Relaxed structures from a DFT study of P substituting for Rh at the coincidence interface of RhAl(110) with O-terminated α-quartz SiO2(0001)

They can include metastable forms and reference structures, such as a clean host or a free molecule. Learned potentials proposed many of the starting structures, and made any amorphous part.

A periodic cell (Al64PRh63), relaxed in r2SCAN:
128
Lattice="11.9142 0 0 0 11.9142 0 0 0 11.9142" pbc="T T T"
Rh 5.974 0 0
Rh 2.977 2.978 -0.001
Rh 5.958 2.98 0
Rh 11.911 3.026 0.002
Rh -0.001 5.98 0.001
Rh 2.978 5.959 0
Rh 5.955 5.956 0
Rh 8.933 5.959 0
Rh 2.981 8.935 -0.001
Rh 5.957 8.932 0
Rh 11.907 8.948 0.005
Rh 3.019 11.912 0.004
Rh 8.939 11.907 0.004
P 11.85 11.833 0.061
Al 1.489 1.493 1.477
Al 4.47 1.486 1.485
Al 7.452 1.486 1.485
Al 10.414 1.516 1.499
Al 1.485 4.47 1.485
Al 4.463 4.464 1.487
Al 7.447 4.465 1.488
Al 10.427 4.473 1.487
Al 4.466 7.449 1.488
Al 7.444 7.446 1.489
Al 1.485 7.455 1.485
Al 10.426 7.451 1.488
Al 1.519 10.412 1.506
Al 4.473 10.429 1.487
Al 7.446 10.428 1.488
Al 10.383 10.386 1.532
Rh 2.98 0.003 2.98
Rh 5.957 0.001 2.981
Rh 8.93 0.002 2.984
Rh 0.001 2.981 2.979
Rh 2.982 2.983 2.981
Rh 5.956 2.978 2.978
Rh 8.928 2.987 2.986
Rh 0 5.959 2.981
Rh 2.976 5.957 2.978
Rh 5.955 5.955 2.976
Rh 8.935 5.957 2.979
Rh 0 8.93 2.986
Rh 2.987 8.929 2.987
Rh 5.955 8.935 2.98
Rh 8.921 8.923 2.993
Rh 11.908 11.908 2.976
Al 1.482 1.484 4.46
Al 4.465 1.488 4.468
Al 7.444 1.489 4.469
Al 10.429 1.486 4.464
Al 1.488 4.465 4.467
Al 4.465 4.466 4.469
Al 7.443 4.468 4.471
Al 10.427 4.465 4.468
Al 1.489 7.447 4.47
Al 4.468 7.444 4.472
Al 7.44 7.441 4.475
Al 10.425 7.446 4.471
Al 1.485 10.43 4.465
Al 4.466 10.429 4.468
Al 7.443 10.428 4.471
Al 10.426 10.428 4.469
Rh -0.001 0 5.941
Rh 2.979 0.001 5.957
Rh 5.955 0.001 5.959
Rh 8.932 0.001 5.956
Rh -0.001 2.98 5.956
Rh 2.976 2.977 5.957
Rh 5.955 2.977 5.959
Rh 8.935 2.978 5.957
Rh 0 5.955 5.959
Rh 2.975 5.956 5.959
Rh 5.954 5.954 5.96
Rh 8.937 5.955 5.959
Rh -0.001 8.932 5.957
Rh 2.977 8.937 5.958
Rh 5.954 8.937 5.959
Rh 8.933 8.935 5.958
Al 1.483 1.485 7.446
Al 4.463 1.488 7.45
Al 7.447 1.488 7.448
Al 10.43 1.486 7.443
Al 4.463 4.464 7.45
Al 7.445 4.466 7.448
Al 10.427 4.463 7.45
Al 1.488 7.449 7.447
Al 4.465 7.447 7.447
Al 7.442 7.444 7.445
Al 10.426 7.448 7.447
Al 1.485 10.431 7.443
Al 4.464 10.43 7.449
Al 7.446 10.429 7.447
Al 10.427 10.429 7.439
Al 1.487 4.463 7.45
Rh 2.977 0.003 8.937
Rh 5.958 0.001 8.935
Rh 8.935 0.002 8.933
Rh 0.001 2.979 8.937
Rh 2.978 2.979 8.936
Rh 5.956 2.976 8.938
Rh 8.932 2.982 8.932
Rh -0.001 5.959 8.935
Rh 2.974 5.958 8.939
Rh 5.954 5.956 8.939
Rh 8.936 5.957 8.937
Rh 0.001 8.935 8.932
Rh 2.982 8.933 8.931
Rh 5.956 8.937 8.936
Rh 8.926 8.928 8.926
Rh 11.911 11.912 8.895
Al 1.468 1.472 10.445
Al 4.467 1.485 10.43
Al 7.455 1.484 10.431
Al 10.437 1.493 10.424
Al 1.484 4.468 10.43
Al 4.462 4.463 10.427
Al 7.447 4.465 10.425
Al 10.429 4.47 10.429
Al 4.465 7.449 10.425
Al 7.444 7.447 10.425
Al 1.483 7.459 10.431
Al 10.429 7.455 10.429
Al 1.497 10.434 10.418
Al 4.47 10.43 10.428
Al 7.449 10.43 10.428
Al 10.407 10.41 10.392
Rh 8.934 2.982 11.913
Rh 8.928 8.931 11.913

A periodic cell (Al61O72PRh60Si30), relaxed in r2SCAN with the first 38 atoms held:
224
Lattice="0 8.4245 0 -14.8926 0 0 0.5693 0.2004 23.4122" pbc="T T T"
Al -10.177 3.389 0.026
Al -4.3 7.672 0.021
Rh -2.67 1.131 0.125
Al -13.15 7.569 0.123
Rh -14.691 1.071 0.217
Rh -8.863 1.084 0.192
Rh -11.723 1.167 0.22
Rh -5.828 1.233 0.186
Rh -11.788 5.259 0.218
Rh -14.634 5.407 0.199
Rh -8.808 5.444 0.193
Rh -5.75 5.397 0.224
Rh -2.781 5.425 0.198
Si -7.641 7.001 20.704
Si -2.621 7.114 20.727
Si -10.2 2.523 20.787
Si -0.187 2.791 20.788
Si -5.125 2.963 20.756
Si -12.622 6.789 20.821
O -1.437 8.027 21.31
O -3.936 3.695 21.536
O -11.61 2.44 21.59
O -14.025 6.661 21.62
O -8.972 6.839 21.62
O -6.437 7.47 21.654
O -1.427 2.673 21.831
O -6.325 2.757 21.832
O -9.073 2.814 21.922
O -14.063 3.468 21.922
O -3.625 6.866 21.979
O -11.574 7.216 22.04
Al -0.347 7.653 22.608
Al -12.498 3.417 22.828
Al -9.851 7.687 22.899
Al -3.614 3.521 23.243
Al -6.742 3.625 23.315
Al -0.682 3.595 23.274
Al -6.664 7.776 23.361
Al -1.288 1.24 2.144
Al -7.281 1.261 2.135
Al -4.257 1.27 2.081
Rh -2.769 3.341 2.113
Rh -14.693 3.364 2.133
Al -7.255 5.485 2.131
Al -1.297 5.472 2.118
Al -10.229 1.25 2.175
Al -13.203 1.26 2.17
Rh -11.709 3.347 2.188
Rh -8.722 3.377 2.161
Rh -5.76 3.373 2.156
Al -13.2 5.449 2.195
Al -10.234 5.478 2.17
Al -4.263 5.47 2.153
Rh -14.703 7.542 2.193
Rh -11.685 7.565 2.187
Rh -8.733 7.582 2.188
Rh -5.759 7.598 2.161
Rh -2.79 7.598 2.167
Rh -5.761 1.273 4.249
Al -13.201 3.359 4.221
Al -10.231 3.37 4.23
Al -7.238 3.378 4.226
Al -4.272 3.369 4.192
Al -1.283 3.366 4.185
Rh -2.779 5.465 4.246
Al -13.197 7.571 4.215
Al -7.255 7.589 4.225
Al -4.264 7.59 4.206
Al -1.3 7.57 4.223
Rh -14.689 1.252 4.26
Rh -11.711 1.261 4.289
Rh -8.736 1.285 4.279
Rh -2.782 1.279 4.251
Rh -14.696 5.468 4.28
Rh -11.71 5.476 4.29
Rh -8.73 5.479 4.28
Rh -5.76 5.493 4.267
Al -10.207 7.58 4.256
Al -4.292 1.269 6.34
Al -1.284 1.255 6.334
Rh -14.689 3.364 6.324
Rh -11.717 3.372 6.35
Rh -8.738 3.388 6.345
Rh -5.762 3.387 6.336
Rh -2.79 3.378 6.306
Rh -14.681 7.57 6.334
Rh -11.717 7.585 6.348
Rh -5.762 7.598 6.341
Rh -2.79 7.584 6.308
Al -13.199 1.255 6.383
Al -10.217 1.27 6.399
Al -7.246 1.273 6.381
Al -13.198 5.471 6.397
Al -10.222 5.479 6.396
Al -7.245 5.494 6.393
Al -4.272 5.489 6.367
Al -1.299 5.476 6.367
Rh -8.725 7.597 6.354
Al -1.293 3.402 8.348
Rh -2.749 1.244 8.362
Rh -11.716 1.273 8.438
Rh -5.747 1.266 8.438
Al -7.262 3.384 8.435
Al -4.288 3.382 8.418
Rh -8.726 5.508 8.445
Rh -2.794 5.502 8.422
Al -1.242 7.526 8.393
Al -10.237 7.588 8.443
Rh 0.174 1.212 8.451
Rh -8.727 1.269 8.455
Al -13.231 3.351 8.456
Al -10.224 3.378 8.478
Rh -11.717 5.461 8.462
Rh -5.754 5.512 8.468
Rh 0.205 5.462 8.472
Al -13.208 7.57 8.486
Al -7.217 7.611 8.519
Al -4.291 7.591 8.477
Rh -2.805 3.357 10.342
P -1.484 1.366 10.428
Rh -11.772 3.282 10.404
Rh -8.726 3.349 10.391
Rh -5.757 3.325 10.394
Rh 0.043 3.256 10.355
Rh -11.73 7.546 10.394
Rh -8.773 7.537 10.404
Rh -2.636 7.686 10.386
Rh 0.175 7.514 10.493
Rh -5.686 7.612 10.555
Al -10.244 1.313 10.699
Al -4.258 1.272 10.701
Al -7.26 5.57 10.658
Al -13.169 1.221 10.752
Al -13.259 5.442 10.754
Al -1.343 5.374 10.826
Al -10.185 5.466 10.77
Al -7.194 1.285 10.911
Al -4.205 5.549 10.859
O -9.827 0.306 12.123
O -12.665 4.497 12.171
O -7.053 4.655 12.178
O -4.05 1.413 12.54
O -13.407 1.48 12.454
O -10.388 5.657 12.508
O -7.571 1.456 12.636
Al -3.928 3.258 12.638
Al -1.771 7.384 12.625
O -4.551 5.097 12.663
O -1.43 5.594 12.721
O -5.448 7.61 12.801
O -0.214 7.988 13.008
Si -8.748 0.589 13.323
Si -11.505 4.806 13.293
Si -6.022 4.819 13.396
Si -4.484 0.184 13.53
Si -13.97 0.542 13.614
O -2.578 3.361 13.687
O -10.78 3.487 13.903
O -8.142 7.639 13.923
O -5.422 3.34 13.973
Si -1.618 4.576 13.998
O -2.988 7.807 14.012
O -12.75 8.088 14.232
O -0.213 3.986 14.519
O -12.23 5.529 14.545
O -9.534 1.294 14.552
O -6.749 5.521 14.65
O 0.248 1.373 14.827
O -4.912 0.946 14.899
Si -10.288 2.584 15.143
O -2.258 5.534 15.144
Si -7.697 6.759 15.182
Si -12.648 6.883 15.297
Si -5.334 2.433 15.373
Si -2.769 7.001 15.507
Si -0.166 2.734 15.555
O -11.59 2.199 16.025
O -6.786 2.427 16.017
O -9.047 6.331 15.977
O -14.091 6.728 16.02
O -1.613 2.545 16.241
O -9.246 3.311 16.162
O -4.206 6.956 16.168
O -4.221 3.073 16.345
O -6.774 7.543 16.256
O -11.539 7.19 16.423
O -1.638 7.714 16.395
O -13.994 3.105 16.696
Si -7.909 3.02 17.019
Si -10.081 6.963 17.06
Si -0.253 7.233 17.126
Si -5.446 7.345 17.143
Si -12.505 2.805 17.204
Si -2.842 2.927 17.2
O -7.399 4.411 17.645
O -9.598 8.41 17.581
O -11.926 4.194 17.775
O -5.148 0.323 17.88
O 0.303 8.507 17.946
O -2.535 4.313 17.973
O -0.529 6.006 18.133
O -8.108 1.981 18.234
O -5.566 6.148 18.207
O -2.99 1.75 18.287
O -12.568 1.734 18.41
O -10.18 6.009 18.37
Si -8.854 0.683 18.828
Si -6.466 4.967 18.84
Si -4.048 0.757 18.99
Si -11.101 4.847 18.994
Si -1.419 4.945 18.961
Si -13.599 0.692 19.066
O -5.544 3.784 19.419
O -0.456 3.775 19.544
O -3.3 7.839 19.457
O -7.823 8.071 19.495
O -10.193 3.741 19.719
O -12.706 7.948 19.72
O -9.893 1.151 19.987
O -7.36 5.553 20.039
O -12.136 5.434 20.107
O 0.435 1.425 20.222
O -2.106 5.674 20.209
O -4.722 1.474 20.251

A slab (Al61O72PRh60Si30, net moment 2.2 μB), relaxed in r2SCAN with the first 38 atoms held:
224
Lattice="0 8.4245 0 -14.8926 0 0 0 0 36.87" pbc="T T F"
Si -5.125 2.963 15.341
Si -7.641 7.001 15.289
Si -2.621 7.114 15.312
Si -10.2 2.523 15.372
Si -0.187 2.791 15.373
Si -12.622 6.789 15.406
O -1.437 8.027 15.895
O -3.936 3.695 16.121
O -11.61 2.44 16.175
O -14.025 6.661 16.205
O -8.972 6.839 16.205
O -6.437 7.47 16.239
O -1.427 2.673 16.416
O -6.325 2.757 16.416
O -9.073 2.814 16.507
O -14.063 3.468 16.507
O -3.625 6.866 16.564
O -11.574 7.216 16.624
Al -0.347 7.653 17.193
Al -12.498 3.417 17.413
Al -9.851 7.687 17.483
Al -3.614 3.521 17.828
Al -6.742 3.625 17.899
Al -0.682 3.595 17.859
Al -6.664 7.776 17.946
Al -9.608 3.59 18.023
Al -3.731 7.873 18.018
Rh -2.101 1.332 18.122
Al -12.581 7.77 18.12
Rh -14.122 1.272 18.214
Rh -8.294 1.284 18.189
Rh -11.154 1.368 18.217
Rh -5.258 1.433 18.183
Rh -11.219 5.459 18.215
Rh -14.065 5.607 18.196
Rh -8.239 5.644 18.19
Rh -5.18 5.597 18.221
Rh -2.212 5.625 18.195
O -2.75 1.037 6.5
O -8.44 1.499 6.645
O -6.135 5.409 6.628
O -11.153 5.582 6.607
O -4.103 1.056 6.682
O -13.624 1.513 6.816
O -1.944 4.702 6.778
O -10.154 6.41 7.567
O -5.232 6.354 7.576
O -12.614 2.353 7.749
O -7.538 2.224 7.769
Si -8.527 0.997 8.18
Si -3.429 1.279 8.244
Si -6.109 5.149 8.224
Si -11.075 5.219 8.18
Si -2.045 4.264 8.332
Si -13.467 1.123 8.382
O -2.779 2.787 8.406
O -10.401 3.881 8.716
O -7.963 8.016 8.658
O -12.765 8.184 8.82
O -2.747 8.321 8.807
O -5.371 3.909 8.883
O -9.789 1.351 9.119
O -0.624 3.973 9.095
O -2.641 5.585 9.11
O -4.755 1.387 9.22
O -7.346 5.526 9.182
O -12.264 5.623 9.19
O -14.658 1.445 9.415
Si -10.3 2.714 9.815
Si -7.878 6.906 9.822
Si -2.874 7.041 9.807
Si -12.75 6.986 9.907
Si -5.294 2.706 9.957
Si -0.334 2.789 10.14
O -11.739 2.402 10.496
O -9.326 6.581 10.476
O -14.213 6.782 10.521
O -4.343 6.965 10.496
O -6.757 2.419 10.594
O -1.681 2.394 10.93
O -9.271 3.175 10.969
O -1.808 7.322 11.014
O -6.887 7.451 10.974
O -4.26 3.162 11.122
O -11.749 7.338 11.129
O -14.118 3.273 11.211
Si -5.421 7.315 11.644
Si -12.656 2.884 11.743
Si -7.829 2.985 11.664
Si -10.259 7.104 11.69
Si -0.36 7.159 11.69
Si -2.863 2.932 11.886
O -9.689 0.086 12.223
O -7.355 4.411 12.238
O -5.077 0.289 12.391
O -12.022 4.199 12.415
O -14.748 0.05 12.514
O -2.445 4.348 12.542
O -12.723 1.698 12.84
O -0.383 5.971 12.783
O -5.463 6.132 12.752
O -7.978 1.952 12.901
O -10.267 6.045 12.927
O -3.006 1.811 13.031
Si -8.833 0.705 13.44
Si -6.4 4.995 13.406
Si -13.698 0.651 13.589
Si -4.081 0.746 13.585
Si -11.129 4.848 13.581
Si -1.36 4.96 13.559
O -5.506 3.806 14.016
O -0.426 3.776 14.144
O -3.324 7.84 14.069
O -7.842 8.046 14.074
O -10.203 3.737 14.289
O -12.767 7.931 14.273
O -9.878 1.15 14.602
O -7.311 5.573 14.606
O -12.121 5.423 14.739
O -14.468 1.421 14.796
O -4.812 1.446 14.835
O -2.078 5.683 14.8
Al -0.719 1.442 20.141
Al -6.707 1.46 20.128
Al -3.684 1.471 20.078
Rh -2.198 3.543 20.124
Rh -14.129 3.569 20.14
Al -6.683 5.682 20.122
Al -3.689 5.668 20.149
Al -0.729 5.675 20.114
Al -12.639 1.463 20.165
Al -9.66 1.45 20.166
Rh -11.143 3.546 20.183
Rh -8.149 3.575 20.155
Rh -5.184 3.571 20.157
Al -12.633 5.652 20.189
Al -9.666 5.677 20.159
Rh -14.136 7.744 20.194
Rh -11.119 7.768 20.183
Rh -8.162 7.779 20.182
Rh -5.185 7.797 20.161
Rh -2.221 7.8 20.178
Al -12.632 3.563 22.22
Al -9.66 3.571 22.222
Al -6.662 3.575 22.222
Al -3.699 3.568 22.204
Al -0.712 3.567 22.199
Al -12.633 7.777 22.217
Al -9.638 7.781 22.242
Al -6.686 7.788 22.218
Al -3.69 7.792 22.215
Al -0.729 7.778 22.232
Rh -14.125 1.458 22.263
Rh -11.143 1.461 22.282
Rh -8.165 1.482 22.268
Rh -5.183 1.467 22.251
Rh -2.21 1.481 22.273
Rh -14.129 5.674 22.283
Rh -11.141 5.678 22.279
Rh -8.159 5.673 22.271
Rh -5.185 5.692 22.261
Rh -2.208 5.669 22.265
Al -6.676 1.476 24.345
Rh -14.112 3.569 24.345
Rh -8.168 3.582 24.346
Rh -5.186 3.58 24.338
Rh -11.139 7.791 24.35
Rh -5.192 7.794 24.349
Al -12.626 1.469 24.354
Al -9.65 1.474 24.36
Al -3.704 1.476 24.353
Al -0.721 1.468 24.35
Rh -11.143 3.58 24.354
Rh -2.212 3.575 24.358
Al -12.627 5.683 24.358
Al -9.65 5.684 24.363
Al -6.678 5.684 24.354
Al -3.705 5.68 24.352
Al -0.718 5.683 24.352
Rh -14.119 7.794 24.353
Rh -8.163 7.794 24.35
Rh -2.217 7.794 24.366
Rh -11.145 1.478 26.418
Rh -8.165 1.475 26.418
Rh -5.189 1.506 26.418
Al -0.691 3.614 26.406
Rh -14.11 5.706 26.434
Rh -11.143 5.687 26.424
Rh -8.167 5.689 26.419
Rh -5.191 5.655 26.424
Rh -2.208 5.675 26.448
Rh -14.145 1.441 26.452
Rh -2.169 1.469 26.491
Al -12.625 3.578 26.488
Al -9.651 3.582 26.489
Al -6.706 3.582 26.471
Al -3.701 3.576 26.486
Al -12.6 7.79 26.476
Al -9.659 7.793 26.487
Al -6.685 7.793 26.479
Al -3.739 7.792 26.462
Al -0.717 7.753 26.455
P -0.648 1.595 28.435
Rh -14.172 3.537 28.448
Rh -2.182 3.513 28.538
Rh -11.15 3.593 28.482
Rh -8.157 3.585 28.486
Rh -11.16 7.792 28.489
Rh -8.175 7.795 28.476
Rh -5.216 7.786 28.464
Rh -2.188 7.825 28.521
Rh -14.149 7.863 28.533
Al -3.794 1.392 28.598
Al -9.647 1.478 28.64
Rh -5.178 3.588 28.553
Al -0.696 5.649 28.595
Al -9.655 5.692 28.641
Al -3.703 5.775 28.567
Al -12.548 1.489 28.678
Al -6.706 1.471 28.668
Al -12.648 5.69 28.664
Al -6.702 5.694 28.665
Al -3.696 3.602 30.389
Al -0.737 8.019 30.409

A slab (Al61O72PRh60Si30, net moment 1.9 μB), relaxed in r2SCAN with the first 38 atoms held:
224
Lattice="0 8.4245 0 -14.8926 0 0 0 0 36.87" pbc="T T F"
Si -5.125 2.963 15.341
Si -7.641 7.001 15.289
Si -2.621 7.114 15.312
Si -10.2 2.523 15.372
Si -0.187 2.791 15.373
Si -12.622 6.789 15.406
O -1.437 8.027 15.895
O -3.936 3.695 16.121
O -11.61 2.44 16.175
O -14.025 6.661 16.205
O -8.972 6.839 16.205
O -6.437 7.47 16.239
O -1.427 2.673 16.416
O -6.325 2.757 16.416
O -9.073 2.814 16.507
O -14.063 3.468 16.507
O -3.625 6.866 16.564
O -11.574 7.216 16.624
Al -0.347 7.653 17.193
Al -12.498 3.417 17.413
Al -9.851 7.687 17.483
Al -3.614 3.521 17.828
Al -6.742 3.625 17.899
Al -0.682 3.595 17.859
Al -6.664 7.776 17.946
Al -9.608 3.59 18.023
Al -3.731 7.873 18.018
Rh -2.101 1.332 18.122
Al -12.581 7.77 18.12
Rh -14.122 1.272 18.214
Rh -8.294 1.284 18.189
Rh -11.154 1.368 18.217
Rh -5.258 1.433 18.183
Rh -11.219 5.459 18.215
Rh -14.065 5.607 18.196
Rh -8.239 5.644 18.19
Rh -5.18 5.597 18.221
Rh -2.212 5.625 18.195
O -2.75 1.032 6.5
O -8.439 1.5 6.646
O -6.134 5.409 6.629
O -11.152 5.582 6.607
O -4.103 1.06 6.683
O -13.623 1.513 6.815
O -1.943 4.701 6.778
O -10.153 6.409 7.569
O -5.231 6.352 7.577
O -7.536 2.224 7.771
O -12.614 2.351 7.75
Si -8.525 0.996 8.181
Si -3.429 1.279 8.245
Si -6.108 5.148 8.225
Si -11.075 5.218 8.181
Si -2.044 4.264 8.331
Si -13.468 1.122 8.382
O -2.779 2.786 8.406
O -10.401 3.879 8.714
O -7.962 8.014 8.657
O -12.767 8.182 8.819
O -2.747 8.321 8.807
O -5.371 3.906 8.882
O -9.786 1.35 9.121
O -0.624 3.973 9.096
O -2.641 5.585 9.11
O -4.754 1.385 9.223
O -7.344 5.525 9.184
O -12.264 5.622 9.191
O -14.659 1.445 9.414
Si -10.299 2.714 9.816
Si -7.877 6.905 9.822
Si -2.874 7.041 9.807
Si -12.75 6.985 9.907
Si -5.293 2.705 9.958
Si -0.334 2.788 10.14
O -11.737 2.401 10.498
O -9.326 6.581 10.476
O -14.213 6.78 10.522
O -4.343 6.965 10.496
O -6.757 2.418 10.595
O -1.681 2.393 10.93
O -9.27 3.177 10.968
O -1.807 7.322 11.013
O -6.886 7.452 10.974
O -4.26 3.162 11.122
O -11.748 7.339 11.128
O -14.117 3.272 11.21
Si -5.42 7.315 11.645
Si -12.655 2.884 11.743
Si -7.828 2.985 11.665
Si -10.258 7.104 11.69
Si -0.36 7.159 11.691
Si -2.862 2.932 11.886
O -9.689 0.086 12.223
O -7.354 4.411 12.238
O -5.076 0.29 12.391
O -12.023 4.2 12.415
O -14.747 0.05 12.513
O -2.444 4.348 12.54
O -12.722 1.698 12.841
O -0.383 5.972 12.785
O -5.463 6.133 12.752
O -7.978 1.952 12.901
O -10.268 6.045 12.926
O -3.006 1.813 13.032
Si -8.834 0.705 13.44
Si -6.399 4.995 13.406
Si -13.698 0.652 13.589
Si -4.081 0.747 13.585
Si -11.13 4.848 13.581
Si -1.36 4.961 13.559
O -5.506 3.807 14.017
O -0.426 3.776 14.144
O -3.324 7.84 14.069
O -7.842 8.046 14.074
O -10.204 3.736 14.288
O -12.768 7.931 14.273
O -9.878 1.15 14.603
O -7.311 5.573 14.606
O -12.121 5.423 14.74
O -14.468 1.421 14.796
O -4.812 1.446 14.836
O -2.078 5.683 14.8
Al -0.716 1.444 20.143
Al -6.707 1.459 20.129
Al -3.682 1.471 20.079
Rh -2.196 3.541 20.113
Rh -14.126 3.569 20.14
Al -6.682 5.681 20.122
Al -3.688 5.665 20.149
Al -0.726 5.672 20.114
Al -12.638 1.463 20.169
Al -9.663 1.45 20.17
Rh -11.145 3.547 20.189
Rh -8.149 3.575 20.155
Rh -5.182 3.569 20.156
Al -12.634 5.651 20.193
Al -9.668 5.677 20.16
Rh -14.134 7.744 20.194
Rh -11.122 7.768 20.185
Rh -8.164 7.779 20.181
Rh -5.184 7.796 20.155
Rh -2.216 7.799 20.168
Rh -5.179 1.465 22.243
Al -12.646 3.563 22.238
Al -9.658 3.57 22.222
Al -6.655 3.573 22.223
Al -3.686 3.566 22.213
Al -0.712 3.566 22.206
Rh -2.202 5.659 22.244
Al -12.635 7.778 22.226
Al -9.643 7.781 22.242
Al -6.682 7.787 22.213
Al -3.684 7.789 22.204
Al -0.726 7.776 22.231
Rh -14.123 1.457 22.264
Rh -11.149 1.463 22.289
Rh -8.164 1.481 22.266
Rh -2.205 1.485 22.255
Rh -14.131 5.676 22.282
Rh -11.143 5.678 22.28
Rh -8.158 5.673 22.266
Rh -5.181 5.689 22.253
Al -6.663 1.477 24.343
Al -3.691 1.474 24.341
Rh -11.136 3.579 24.346
Rh -8.158 3.578 24.342
Rh -5.179 3.58 24.334
Al -6.673 5.68 24.343
Al -3.68 5.671 24.349
Rh -8.163 7.797 24.339
Rh -5.188 7.789 24.33
Rh -2.213 7.773 24.308
Al -12.654 1.472 24.39
Al -9.653 1.473 24.361
Al -0.716 1.47 24.36
Rh -14.132 3.576 24.352
Rh -2.2 3.58 24.354
Al -12.644 5.681 24.369
Al -9.648 5.684 24.357
Al -0.727 5.675 24.378
Rh -14.125 7.791 24.357
Rh -11.143 7.791 24.352
Rh -2.209 1.447 26.37
Rh -11.13 1.473 26.423
Rh -8.156 1.478 26.412
Rh -5.184 1.493 26.411
Al -12.607 3.581 26.439
Rh -2.198 5.641 26.45
Rh -14.129 5.673 26.432
Rh -11.134 5.689 26.416
Rh -8.158 5.685 26.408
Rh -5.187 5.663 26.398
Al -6.681 7.793 26.447
Al -3.712 7.779 26.434
Rh -14.126 1.495 26.458
Al -9.633 3.582 26.468
Al -6.662 3.579 26.48
Al -3.654 3.562 26.516
Al -12.621 7.795 26.474
Al -9.647 7.792 26.475
Al -0.708 7.803 26.482
Al -0.746 3.529 26.618
Rh -11.113 3.575 28.444
Rh -5.253 7.801 28.434
Al -3.689 1.335 28.538
Rh -13.986 3.614 28.544
Rh -8.141 3.584 28.467
Rh -5.079 3.581 28.529
Rh -2.21 7.705 28.452
Rh -14.109 7.751 28.497
Rh -11.124 7.797 28.475
Rh -8.156 7.797 28.459
Al -12.665 1.438 28.625
Al -9.635 1.475 28.619
Al -6.672 1.499 28.64
Al -12.603 5.723 28.633
Al -9.644 5.69 28.615
Al -6.683 5.673 28.633
Al -3.798 5.803 28.571
Al -0.733 5.667 28.66
Rh -1.201 1.864 28.967
Al -2.877 3.552 29.634
Al -0.701 8.369 30.248
P -0.623 3.738 30.275
